Task: estimate the RPBE result for Mn diffusion in bulk Rh (remark: the same calculation in r2SCAN missed its lab check).
Answer: total activation energy for diffusion 3.33 eV